DFT results

Compound	Symmetry	System	Functional	Remark	Result
Hg6Si2O7	C2/m	(010) slab	r2SCAN	-	surface energy 0.41 J/m2
MoNb2O8	P1	-	r2SCAN	-	density 4.39 g/cm³; energy above competing phases 14 meV/atom; cohesive energy 6.33 eV/atom
BaSnF4	P4/nmm	-	r2SCAN+U	-	formation energy -3.35 eV/atom
AlPt8PdCo4Fe2	P4/mmm	-	r2SCAN	the magnetic order is undecided	largest atomic moment 3.29 μB; magnetisation 0.91 T; size of the spin polarisation at Fermi level 53 %; lead of parallel spins over the best other order 1 meV per magnetic atom